First-principles data

Task: estimate the harmonic transition-state theory on r2SCAN+rVV10//rev-vdW-DF2 result for Br atom transfer from adsorbed SiBr3CH3 to the Si-terminated Mo5Si3(110) surface, leaving SiBr2CH3* (remark: the same calculation in rev-vdW-DF2 missed its lab check on barriers; DFT didn't follow the whole path).
Answer: 300 °C reverse rate constant per site at unit coverages, log10(k/s⁻¹) -5.5 and log10 of the reactive sticking coefficient at 300 °C -4.5

Q: What does r²SCAN give for a Zn atom (bonded to 4 O at 1.92 to 2.08 Å) (the higher in coupling of 2 such) in non-crystalline Ga-Zn oxide of metal composition Ga:Zn = 1:5 (defect-free, quenched sample 6) (remark: such values missed their lab check; a learned potential made the glass)?
A: The nuclear quadrupole coupling constant C_Q of ⁶⁷Zn is 22.8 MHz and the asymmetry parameter η of the electric field gradient tensor is 0.42.

Task: estimate the r²SCAN result for an O atom (bonded to 2 In and 1 Ga; 2.93 Å from the defect) at interstitial H (charge +1; as a hydroxyl; nearest metals In at 2.6 Å, In at 2.7 Å, In at 2.7 Å, In at 3.0 Å and In at 3.1 Å) in amorphous 4:1:1 indium-gallium-zinc oxide (remark: not checked against measurements; a learned potential made the glass; without the cell's charged background, about 0.2 eV higher per unit of positive charge; with the core hole its sign may differ).
Answer: initial-state O 1s binding energy relative to the average for oxygen in the defect-free film 0.16 eV and initial-state O 1s core-level shift (CLS) from the same atom's binding energy in the pristine structure 0.13 eV

Q: What does RPBE on r2SCAN+rVV10 geometries give for a short-circuited W(110)/ZrO2(001)/W(110) capacitor with a polar Pca2_1 film (8 cation planes thick, bcc W strained to fit the film, abrupt single-domain model, polarization counted from cubic fluorite) (remark: the same calculation in r2SCAN+rVV10 missed its lab check; includes any change in the interface's bonding)?
A: The n-type Schottky barrier for P away from the electrode relative to P toward it is -0.34 eV.

Q: What does HSE06 on r2SCAN geometries give for an O atom (bonded to 4 In; 3.16 Å from the defect) at interstitial H (charge -1; as H on metal; nearest metals In at 2.0 Å, In at 2.0 Å, Ga at 3.0 Å, Ga at 3.2 Å and In at 3.5 Å) in amorphous In-Ga oxide (In:Ga = 2:1) (remark: such values missed their lab check; a learned potential made the glass; usually not the lowest form at this charge; includes a lasting rearrangement of the glass)?
A: The ¹⁷O C_Q is 1.98 MHz.

Task: estimate the r2SCAN+rVV10 result for the reaction O-H* + GeBr4 → O-GeBr3* + HBr (first ligand exchange) on monoclinic HfO2(-111) bearing 2.3 terminal OH and 2.3 bridging OH per nm² (hydroxylated) (1.31 nm² cell) (remark: not checked against measurements; other bonds change too).
Answer: E_ads before reaction (negative = bound) -1.21 eV, reaction energy with reactants and products at infinite separation -0.35 eV, reaction energy ΔEr before product desorption, referenced to the separated reactants -0.86 eV and desorption energy of the gas-phase product 0.52 eV

Task: estimate the DD-PBE0 on HSE06 geometries result for substitutional Se complexed with substitutional Te in diamond cubic Si (charge +1, spin 1/2, about C3v symmetry, nucleus: Si with 3 Si at 2.33 to 2.34 Å and 1 Se at 2.41 Å, with the most spin, mean of 3 alike) (remark: probably depends on the cell's size; sensitive to the k-mesh).
Answer: net unpaired spin inside the atomic Voronoi polyhedron 0.091 electrons

Task: estimate the RPBE//rev-vdW-DF2 result for the reaction Zr(CH3O)(MeCp)2(CH3)(g) + 3 SiH2I2(g) → ZrSi2(s) + MeCpH(g) + cyclo[C(CH2)CHCHCHCH](g) + SiI4(g) + 1/2 C2H4(g) + HCHO(g) + 3 H2(g) + 2 HI(g) (MeCpH: 1-methylcyclopentadiene) (remark: this method missed its lab check, putting depositions too far uphill).
Answer: reaction energy (electronic) 5.05 eV, free energy change of the reaction at 200 °C, 1 bar of each gas 1.24 eV, free energy change of the reaction at 300 °C, 1 bar of each gas 0.56 eV and free energy change of the reaction at 400 °C, 1 bar of each gas -0.12 eV

Q: What does binary-encounter-Bethe (BEB) theory on Hartree-Fock orbitals with an ωB97M-V threshold give for gaseous GeMe3F (name: fluorotrimethylgermane) (remark: this method missed its lab check)?
A: The peak total electron-impact ionisation cross-section is 12.5 Å².

Task: estimate the TASK result for a Si vacancy near the interface of Si4O5N2 on Si(001) (7.7 Å into the Si from interface 1, at a site bonded to 4 Si) (remark: one site in one model; a broken-symmetry spin state; the same calculation in HSE06 missed its lab check).
Answer: thermodynamic charge-state transition energy (0/-1) from the top of the silicon valence band 0.53 eV

Q: What does DD-PBE0 on HSE06 geometries give for Mn replacing Ga complexed with a N vacancy in wurtzite GaN (charge +3, spin 2, about Cs symmetry, nucleus: N with 1 Mn at 1.91 Å and 3 Ga at 1.97 to 1.99 Å, 1.91 Å from the atom with the most spin)?
A: The isotropic part of the nitrogen-14 hyperfine tensor is -2.63 MHz, the ¹⁴N dipolar HFCC A_dip (A∥ = A_iso + 2A_dip) is -1.59 MHz, the ¹⁴N NQCC is 1.01 MHz and the net unpaired spin inside the atomic Voronoi polyhedron is -0.051 electrons.

Q: What does rev-vdW-DF2 give for the reaction Al(CH3CH(CH2)CH3)3* → Al(CH3CH(CH2)CH3)2* + CH3CH(CH2)CH3* on Al-terminated RuAl(100) precovered with 1.2 dmbd per nm² (1.61 nm² cell, dmbd: 2,3-dimethylbutadiene) (remark: this method missed its lab check on clean surfaces' barriers; the clean surface was searched harder than the layer; it binds differently on the clean surface)?
A: The ETS(covered) − ETS(clean), both relative to the gas phase is 1.00 eV.

Q: What does r2SCAN+rVV10//rev-vdW-DF2 give for transfer of an H atom from adsorbed Mo((CH3)3CN)2(N(CH3)2)2 to the Mo(110) surface, giving Mo((CH3)3CN)2(CH3NCH2)(N(CH3)2)* + H*, with 14.3 Si atoms per nm² already adsorbed (1.75 nm² cell) (remark: the same calculation in rev-vdW-DF2 missed its lab check on clean surfaces' barriers; an adsorbed state may be short-lived)?
A: The ETS − EIS, with the adsorbed reactant as initial state is 1.79 eV.

Q: What does r²SCAN give for C replacing O in wurtzite ZnO in P63mc (net spin 1 μB at charge +3 and 0 μB at charge +2, in a metastable form at charge +3) (remark: one charge is never the lowest (negative U); such energies were too low in their lab check)?
A: The vertical luminescence energy for conduction-band electron capture, initial defect charge +3 is 0.34 eV and the vertical excitation energy from the VBM to the defect level, initial charge state +3 is 0.92 eV.

Q: What does PBEsol on HSE06 geometries give for Nb replacing Zr in monoclinic ZrO2 in P21/c (charge -1, spin 1, about C1 symmetry, nucleus: O with 3 Zr at 2.15 to 2.22 Å and 1 Nb at 2.28 Å, 2.28 Å from the atom with the most spin)?
A: The ¹⁷O isotropic hyperfine coupling constant is 0.95 MHz, the uniaxial hyperfine constant b of the oxygen-17 nucleus (A∥ = a + 2b) is 1.55 MHz, the oxygen-17 quadrupole coupling constant (QCC) is 0.59 MHz and the net unpaired spin inside the atomic Voronoi polyhedron is 0.049 electrons.

Q: What does rev-vdW-DF2 give for one S atom filling a single Ti vacancy 3.8 Å beneath the Si/Ti-terminated (0001) facet of Ti5Si3 (remark: this method missed its lab check on pure metals)?
A: The substitutional formation energy E_f (μ_S from gaseous H2S minus H2, μ_Ti from bulk solid Ti) is 2.22 eV.